Relaxed structures from a DFT study of interstitial Zn at the Sb core of the 30° Shockley partial in AlSb (F-43m)

They can include metastable forms and reference structures, such as a clean host or a free molecule. Learned potentials proposed many of the starting structures, and made any amorphous part.

The defect in the dipole's cell (Al288Sb288Zn, charge +2), relaxed in r2SCAN:
577
Lattice="23.3494 -21.4254 1.0394 22.1577 21.4254 -0.9375 0 0 17.4789" pbc="T T T"
Sb 13.612 10.261 -0.401
Al 16.158 11.141 -0.265
Al 31.294 11.133 -0.331
Sb 18.738 6.693 -0.217
Sb 26.313 6.668 -0.179
Al 21.273 7.572 -0.178
Al 28.83 7.552 -0.238
Sb 21.233 10.242 -0.191
Sb 28.79 10.224 -0.243
Al 23.76 11.125 -0.186
Sb 16.183 13.818 -0.235
Al 18.723 14.702 -0.157
Al 26.271 14.685 -0.181
Al 26.396 3.997 -0.118
Sb 23.753 13.799 -0.147
Sb 18.788 17.376 -0.065
Sb 26.291 17.361 -0.098
Al 24.011 0.432 0.042
Al 16.593 0.452 0.047
Al 21.325 18.283 -0.038
Sb 14.14 -0.5 0.11
Al 14.136 -3.19 0.289
Al 29.273 -3.117 0.253
Sb 31.91 -7.557 0.42
Sb 34.464 -3.908 0.415
Al 11.681 -6.879 0.499
Al 34.442 -6.609 0.522
Sb 11.706 -4.242 0.507
Sb 9.132 -7.635 0.64
Al 6.633 -3.159 0.768
Al 37.025 -3.063 0.909
Sb 6.684 -0.462 0.928
Al 4.233 0.484 1.041
Sb 44.896 -0.462 1.164
Al 42.396 0.448 1.23
Sb 4.593 3.142 1.317
Sb 37.193 -0.405 1.364
Al 7.146 4.03 1.383
Sb 7.222 6.702 1.49
Al 37.578 4.078 1.615
Sb 37.619 6.74 1.655
Al 9.762 7.567 1.697
Sb 12.435 3.091 1.778
Sb 35.072 3.257 1.808
Al 32.588 7.615 1.804
Sb 32.567 10.277 1.83
Al 12.34 11.182 1.758
Al 15.006 4.059 1.905
Sb 14.914 6.717 1.871
Sb 30.096 6.677 1.938
Al 17.464 7.588 1.948
Sb 17.432 10.257 1.935
Sb 10.398 -0.676 2.009
Sb 20.099 3.103 2.044
Al 30.164 4.001 2.004
Sb 22.532 6.674 2.016
Al 25.058 7.559 2.007
Sb 25.015 10.23 1.995
Al 19.971 11.136 1.991
Al 27.534 11.111 1.951
Sb 19.978 13.81 2.031
Sb 27.518 13.783 1.986
Al 22.506 14.699 2.048
Sb 32.742 -0.453 2.12
Sb 27.657 3.106 2.07
Al 22.628 4.005 2.079
Sb 22.555 17.374 2.14
Al 25.076 18.279 2.115
Sb 25.309 -0.461 2.22
Al 12.791 0.387 2.193
Al 27.821 0.434 2.182
Sb 17.743 -0.458 2.29
Al 20.261 0.434 2.251
Sb 20.398 -18.298 2.394
Al 22.914 -17.389 2.356
Sb 22.986 -14.715 2.44
Al 25.51 -13.82 2.449
Al 22.994 -6.693 2.449
Sb 22.935 -4.018 2.376
Al 17.896 -3.138 2.41
Al 25.458 -3.131 2.382
Al 17.97 -13.809 2.505
Sb 17.976 -11.137 2.533
Sb 25.543 -11.145 2.481
Al 20.492 -10.253 2.484
Al 28.071 -10.255 2.527
Sb 20.473 -7.579 2.467
Sb 28.071 -7.58 2.499
Al 15.422 -6.728 2.549
Sb 15.391 -4.042 2.479
Sb 30.566 -4.01 2.48
Al 33.092 -3.075 2.532
Al 30.603 -6.685 2.58
Al 10.39 -3.3 2.616
Al 35.056 0.719 2.617
Sb 33.162 -11.169 2.688
Al 12.935 -10.297 2.674
Sb 12.92 -7.629 2.709
Sb 35.715 -7.551 2.74
Al 7.87 -6.764 2.839
Sb 7.878 -4.096 2.903
Al 38.265 -6.696 2.98
Al 8.124 0.454 3.009
Sb 38.323 -4.02 3.069
Al 40.885 -3.142 3.168
Sb 3.073 -0.463 3.235
Al 0.579 0.458 3.299
Sb 41.15 -0.473 3.396
Al 38.652 0.4 3.501
Sb 8.467 3.08 3.553
Sb 38.801 3.101 3.749
Al 11.007 3.954 3.907
Sb 11.073 6.641 3.911
Al 36.366 7.606 3.86
Zn 13.774 2.267 4.037
Al 33.871 4.177 4.004
Sb 33.828 6.817 3.995
Al 13.607 7.577 4.032
Sb 13.611 10.262 3.972
Al 31.311 11.135 4.035
Al 28.839 7.566 4.128
Sb 28.799 10.239 4.126
Al 16.155 11.145 4.11
Sb 16.173 13.825 4.14
Sb 16.326 3.131 4.204
Sb 31.428 3.106 4.176
Al 26.399 3.999 4.249
Al 18.95 4.06 4.23
Sb 18.728 6.706 4.162
Sb 26.323 6.672 4.189
Al 21.28 7.572 4.197
Sb 21.233 10.243 4.179
Al 23.763 11.127 4.184
Sb 23.765 13.803 4.221
Al 18.714 14.702 4.219
Al 26.286 14.692 4.188
Al 31.524 0.41 4.33
Sb 23.884 3.107 4.276
Sb 18.769 17.377 4.318
Sb 26.334 17.373 4.268
Al 21.304 18.281 4.338
Sb 21.551 -0.461 4.421
Sb 29.023 -0.462 4.412
Al 24.057 0.437 4.398
Sb 24.158 -18.29 4.536
Al 16.473 0.412 4.472
Al 19.143 -17.4 4.595
Al 26.688 -17.381 4.551
Sb 26.771 -14.707 4.638
Al 21.726 -13.824 4.633
Sb 24.259 -7.581 4.643
Sb 19.161 -4.027 4.59
Sb 26.733 -4.024 4.589
Al 21.674 -3.135 4.554
Al 29.259 -3.123 4.631
Sb 13.881 -0.484 4.601
Sb 19.211 -14.721 4.673
Al 29.302 -13.812 4.706
Sb 21.748 -11.146 4.666
Sb 29.353 -11.134 4.726
Al 16.719 -10.264 4.73
Al 24.27 -10.256 4.663
Sb 16.701 -7.59 4.72
Al 19.214 -6.703 4.655
Al 26.787 -6.697 4.67
Al 14.106 -3.241 4.662
Sb 14.213 -11.162 4.827
Al 31.891 -10.242 4.847
Sb 31.915 -7.552 4.789
Sb 34.483 -3.905 4.78
Al 11.627 -6.709 4.878
Al 34.449 -6.607 4.889
Sb 11.578 -3.995 4.895
Sb 9.128 -7.618 5.01
Al 6.699 -3.167 5.136
Sb 6.96 -0.48 5.247
Al 35.116 0.718 5.233
Al 37.066 -3.097 5.258
Al 4.428 0.454 5.375
Sb 44.816 -0.462 5.559
Al 42.318 0.45 5.637
Sb 37.431 -0.473 5.713
Sb 4.63 3.127 5.676
Al 7.174 4.021 5.739
Sb 7.236 6.696 5.847
Al 37.605 4.08 5.954
Sb 37.627 6.742 6.024
Sb 35.116 3.234 6.133
Al 9.774 7.564 6.06
Al 12.34 11.185 6.132
Sb 12.388 3.038 6.243
Sb 14.898 6.686 6.243
Al 32.582 7.625 6.207
Sb 32.565 10.285 6.214
Al 30.154 4.007 6.342
Sb 30.09 6.682 6.308
Al 17.45 7.571 6.346
Sb 17.427 10.244 6.304
Al 27.533 11.106 6.322
Sb 27.649 3.107 6.441
Al 14.989 4.02 6.396
Sb 22.535 6.675 6.389
Al 25.061 7.557 6.374
Sb 25.014 10.228 6.365
Al 19.967 11.128 6.363
Sb 19.98 13.803 6.396
Sb 27.513 13.777 6.362
Al 22.509 14.697 6.413
Sb 32.963 -0.392 6.474
Sb 20.099 3.107 6.457
Al 22.63 4.006 6.452
Sb 22.563 17.373 6.498
Al 25.085 18.283 6.47
Sb 17.785 -0.469 6.63
Sb 25.277 -0.464 6.614
Al 20.288 0.435 6.582
Al 27.778 0.434 6.584
Al 22.901 -17.388 6.731
Sb 20.381 -18.297 6.768
Sb 22.981 -14.713 6.812
Al 25.504 -13.811 6.822
Sb 20.47 -7.578 6.845
Al 22.991 -6.694 6.824
Sb 22.931 -4.02 6.756
Sb 30.591 -3.987 6.844
Al 17.897 -3.148 6.765
Al 25.452 -3.133 6.756
Al 17.976 -13.806 6.872
Sb 17.977 -11.134 6.908
Sb 25.543 -11.136 6.851
Al 20.493 -10.252 6.857
Al 28.074 -10.246 6.901
Sb 28.081 -7.569 6.869
Al 15.426 -6.728 6.905
Al 30.615 -6.668 6.948
Sb 15.389 -4.039 6.853
Al 33.123 -3.04 6.889
Al 12.635 0.391 6.879
Al 12.934 -10.3 7.01
Sb 12.923 -7.634 7.008
Sb 33.165 -11.172 7.054
Sb 35.711 -7.548 7.113
Al 7.865 -6.777 7.221
Al 10.365 -3.296 7.208
Sb 7.856 -4.113 7.311
Al 38.258 -6.691 7.362
Sb 38.304 -4.012 7.467
Sb 3.118 -0.456 7.529
Al 40.864 -3.131 7.552
Al 0.618 0.459 7.614
Al 7.982 0.478 7.559
Sb 10.34 -0.68 7.838
Sb 41.056 -0.456 7.819
Sb 8.451 3.11 7.94
Al 38.55 0.475 7.962
Sb 38.784 3.149 8.134
Al 36.362 7.612 8.227
Al 33.869 4.055 8.347
Sb 11.066 6.649 8.281
Sb 13.613 10.259 8.339
Al 10.995 3.972 8.395
Sb 33.853 6.727 8.353
Al 13.61 7.573 8.413
Al 31.293 11.132 8.41
Sb 31.393 3.133 8.534
Sb 18.738 6.691 8.537
Al 28.83 7.551 8.502
Sb 28.789 10.223 8.498
Al 16.158 11.14 8.481
Sb 16.183 13.818 8.505
Al 31.61 0.471 8.616
Sb 16.295 3.103 8.577
Al 18.818 4.026 8.615
Al 26.395 3.997 8.622
Sb 26.313 6.668 8.562
Al 21.273 7.571 8.568
Sb 21.232 10.241 8.551
Al 23.76 11.125 8.555
Sb 23.753 13.799 8.593
Al 18.723 14.702 8.583
Al 26.271 14.685 8.559
Sb 26.293 17.361 8.641
Sb 29.101 -0.451 8.747
Sb 23.878 3.104 8.653
Sb 18.789 17.376 8.674
Al 21.326 18.283 8.701
Sb 21.5 -0.456 8.808
Al 16.582 0.444 8.812
Al 24.013 0.432 8.783
Sb 24.171 -18.29 8.895
Al 26.702 -17.383 8.904
Al 21.655 -3.13 8.927
Sb 14.13 -0.506 8.906
Al 19.142 -17.394 8.974
Sb 19.21 -14.716 9.046
Sb 26.778 -14.709 8.998
Al 21.726 -13.821 9.006
Sb 21.752 -11.144 9.037
Al 24.274 -10.253 9.034
Sb 24.266 -7.578 9.014
Al 19.198 -6.698 9.028
Al 26.793 -6.689 9.039
Sb 19.14 -4.021 8.968
Sb 26.744 -4.015 8.957
Al 29.273 -3.117 8.993
Al 29.313 -13.825 9.07
Sb 29.356 -11.144 9.093
Al 16.706 -10.26 9.099
Sb 16.681 -7.583 9.095
Al 14.135 -3.192 9.054
Sb 14.19 -11.141 9.197
Al 31.891 -10.249 9.214
Sb 31.911 -7.557 9.159
Al 11.681 -6.883 9.243
Sb 34.464 -3.907 9.155
Al 34.442 -6.608 9.263
Sb 11.706 -4.249 9.257
Sb 9.132 -7.637 9.382
Al 6.635 -3.157 9.511
Al 37.025 -3.063 9.649
Sb 6.686 -0.461 9.675
Al 4.236 0.486 9.781
Sb 44.897 -0.462 9.903
Al 42.396 0.448 9.969
Sb 37.193 -0.405 10.104
Sb 4.605 3.142 10.051
Al 7.165 4.022 10.132
Sb 7.232 6.697 10.228
Al 37.578 4.078 10.354
Sb 37.618 6.74 10.394
Al 9.776 7.561 10.443
Sb 35.072 3.257 10.548
Al 32.588 7.614 10.543
Al 12.342 11.181 10.501
Sb 12.447 3.066 10.557
Sb 14.916 6.691 10.612
Sb 32.566 10.276 10.57
Al 14.97 4.021 10.707
Al 30.163 4.001 10.744
Sb 30.095 6.676 10.678
Al 17.455 7.581 10.706
Al 25.055 7.558 10.748
Sb 25.014 10.229 10.735
Sb 17.432 10.253 10.677
Al 19.968 11.136 10.733
Al 27.532 11.11 10.691
Sb 27.517 13.782 10.726
Sb 10.426 -0.68 10.757
Sb 20.085 3.114 10.814
Sb 27.656 3.105 10.81
Al 22.61 4.003 10.824
Sb 22.531 6.673 10.759
Sb 19.978 13.81 10.771
Al 22.506 14.699 10.788
Sb 32.742 -0.453 10.86
Al 27.82 0.434 10.922
Sb 22.555 17.374 10.879
Al 25.077 18.279 10.854
Sb 17.741 -0.456 11.049
Sb 25.308 -0.46 10.963
Al 12.808 0.434 11.006
Al 20.249 0.446 10.99
Sb 20.398 -18.298 11.132
Al 22.914 -17.389 11.094
Sb 22.933 -4.017 11.118
Al 25.456 -3.13 11.122
Sb 22.987 -14.714 11.179
Al 17.969 -13.807 11.244
Al 25.511 -13.82 11.188
Sb 25.543 -11.145 11.221
Al 20.491 -10.252 11.224
Sb 20.472 -7.578 11.209
Sb 28.071 -7.58 11.239
Al 22.992 -6.691 11.19
Sb 15.381 -4.04 11.246
Sb 30.566 -4.01 11.22
Al 17.881 -3.132 11.152
Sb 17.975 -11.135 11.272
Al 28.072 -10.255 11.267
Al 15.419 -6.719 11.293
Al 30.603 -6.685 11.319
Al 33.092 -3.075 11.271
Sb 33.165 -11.173 11.424
Al 12.934 -10.297 11.415
Al 10.391 -3.299 11.369
Al 35.056 0.719 11.357
Sb 12.92 -7.632 11.453
Sb 35.716 -7.551 11.479
Al 7.869 -6.766 11.58
Sb 7.878 -4.099 11.644
Al 38.265 -6.695 11.72
Al 8.148 0.453 11.743
Sb 38.324 -4.019 11.808
Al 40.886 -3.141 11.907
Sb 3.074 -0.463 11.974
Al 0.58 0.458 12.038
Sb 41.15 -0.473 12.135
Al 38.652 0.4 12.24
Sb 8.491 3.081 12.294
Sb 38.801 3.101 12.488
Sb 11.074 6.622 12.649
Al 36.366 7.606 12.6
Al 11.055 3.925 12.659
Al 33.87 4.177 12.744
Sb 33.828 6.816 12.735
Sb 13.613 10.257 12.71
Al 13.607 7.568 12.767
Al 16.154 11.146 12.849
Al 31.308 11.132 12.775
Sb 16.261 3.113 12.924
Sb 31.427 3.105 12.916
Sb 18.73 6.681 12.9
Sb 26.322 6.671 12.928
Al 21.264 7.567 12.936
Al 28.837 7.564 12.867
Sb 21.233 10.239 12.918
Sb 28.797 10.236 12.865
Al 23.76 11.127 12.924
Sb 16.173 13.826 12.879
Al 26.285 14.692 12.927
Sb 23.88 3.108 13.016
Al 18.799 4.01 12.975
Al 26.394 3.998 12.989
Sb 23.764 13.803 12.96
Al 18.714 14.704 12.958
Sb 26.334 17.373 13.008
Al 24.049 0.438 13.138
Al 31.524 0.41 13.07
Sb 18.769 17.378 13.057
Al 21.304 18.282 13.077
Sb 21.543 -0.456 13.16
Sb 29.022 -0.462 13.152
Al 16.41 0.45 13.193
Sb 24.16 -18.29 13.272
Al 19.142 -17.399 13.334
Al 26.691 -17.381 13.282
Sb 19.155 -4.023 13.33
Sb 26.732 -4.024 13.329
Al 21.666 -3.128 13.294
Sb 13.883 -0.476 13.307
Sb 19.21 -14.72 13.411
Sb 26.774 -14.707 13.376
Al 21.726 -13.823 13.372
Al 29.307 -13.815 13.441
Sb 21.748 -11.146 13.406
Al 24.27 -10.255 13.402
Sb 24.258 -7.581 13.383
Al 19.21 -6.698 13.395
Al 26.786 -6.696 13.41
Al 14.095 -3.151 13.415
Al 29.258 -3.123 13.37
Sb 29.355 -11.136 13.464
Al 16.718 -10.262 13.47
Sb 16.699 -7.59 13.461
Sb 31.916 -7.554 13.528
Sb 34.483 -3.905 13.519
Sb 14.213 -11.163 13.567
Al 31.893 -10.245 13.582
Al 11.622 -6.707 13.619
Al 34.45 -6.608 13.628
Sb 11.589 -4.005 13.636
Sb 9.127 -7.623 13.75
Al 6.699 -3.166 13.873
Al 37.066 -3.096 13.997
Sb 6.967 -0.481 13.978
Al 35.116 0.718 13.973
Al 4.434 0.452 14.112
Sb 44.817 -0.461 14.298
Al 42.318 0.451 14.376
Sb 4.621 3.125 14.411
Sb 37.431 -0.472 14.453
Al 7.162 4.016 14.454
Sb 7.237 6.692 14.585
Al 37.605 4.08 14.693
Sb 37.627 6.742 14.764
Al 9.775 7.566 14.782
Sb 12.407 3.038 14.928
Sb 35.116 3.234 14.872
Al 32.581 7.625 14.946
Al 12.342 11.185 14.866
Sb 14.903 6.674 14.977
Sb 30.089 6.681 15.047
Sb 17.429 10.245 15.041
Sb 32.564 10.284 14.953
Al 14.947 3.998 15.064
Al 30.153 4.006 15.081
Sb 22.534 6.674 15.124
Al 17.446 7.571 15.065
Al 25.058 7.556 15.112
Sb 25.013 10.228 15.104
Al 19.967 11.13 15.099
Al 27.532 11.106 15.061
Sb 19.981 13.804 15.135
Sb 27.513 13.777 15.101
Sb 32.963 -0.392 15.213
Sb 20.09 3.115 15.171
Sb 27.648 3.106 15.179
Al 22.614 4.004 15.188
Al 22.509 14.698 15.152
Sb 22.563 17.374 15.238
Al 25.084 18.283 15.208
Sb 17.77 -0.46 15.334
Al 20.272 0.447 15.318
Al 27.776 0.434 15.323
Sb 25.274 -0.464 15.352
Sb 20.382 -18.296 15.507
Al 22.903 -17.388 15.467
Sb 22.982 -14.713 15.55
Sb 22.929 -4.019 15.492
Al 17.884 -3.135 15.501
Al 25.45 -3.133 15.495
Al 12.653 0.419 15.537
Al 17.976 -13.806 15.612
Al 25.505 -13.812 15.559
Sb 17.978 -11.134 15.647
Sb 25.544 -11.137 15.589
Al 20.493 -10.251 15.597
Al 28.075 -10.247 15.638
Sb 20.47 -7.577 15.584
Sb 28.081 -7.57 15.608
Al 15.425 -6.722 15.644
Al 22.99 -6.693 15.563
Sb 15.384 -4.045 15.576
Sb 30.591 -3.988 15.583
Al 33.123 -3.041 15.628
Sb 12.923 -7.635 15.745
Al 30.616 -6.67 15.686
Sb 33.165 -11.169 15.793
Al 12.934 -10.299 15.75
Sb 35.711 -7.548 15.852
Al 10.364 -3.288 15.933
Al 7.864 -6.775 15.958
Sb 7.857 -4.111 16.05
Al 38.259 -6.69 16.101
Sb 38.305 -4.012 16.206
Al 40.864 -3.131 16.291
Sb 3.118 -0.456 16.266
Al 7.988 0.474 16.291
Al 0.618 0.459 16.353
Sb 10.363 -0.665 16.555
Sb 41.056 -0.456 16.558
Al 38.55 0.475 16.701
Sb 8.412 3.111 16.676
Sb 38.785 3.149 16.873
Al 10.957 3.991 16.911
Sb 11.059 6.662 17.024
Al 36.362 7.612 16.966
Al 33.869 4.055 17.087
Sb 33.853 6.727 17.093
Al 13.609 7.575 17.124
Sb 16.294 3.105 17.271
Sb 31.393 3.133 17.274
Al 18.818 4.028 17.328
Al 31.61 0.471 17.356
Sb 23.88 3.103 17.383
Sb 21.495 -0.457 17.538
Sb 29.101 -0.452 17.485
Sb 24.168 -18.29 17.634
Al 26.698 -17.384 17.641
Al 19.143 -17.394 17.713
Sb 26.776 -14.71 17.737
Al 21.726 -13.822 17.744
Sb 19.14 -4.017 17.697
Sb 26.744 -4.015 17.695
Al 21.656 -3.129 17.664
Sb 19.21 -14.716 17.785
Al 29.31 -13.824 17.803
Sb 21.753 -11.145 17.775
Sb 29.355 -11.144 17.832
Al 16.707 -10.262 17.84
Al 24.274 -10.254 17.773
Sb 16.683 -7.586 17.83
Sb 24.266 -7.578 17.751
Al 19.198 -6.695 17.766
Al 26.793 -6.69 17.777
Sb 14.19 -11.141 17.936
Al 31.89 -10.248 17.952
